formula & case & functional & shortest distance from the molecule's N to the surface's H [Å] & net Bader charge of the adsorbed molecule [e] \\
\hline
hydroxylated α-cristobalite SiO$_2$(101) (4.9 single silanols/nm²) & tetrakis(ethylmethylamido)hafnium adsorbed, in-plane cell area 1.63 nm² & r2SCAN+rVV10 & 1.64 & 0.16 \\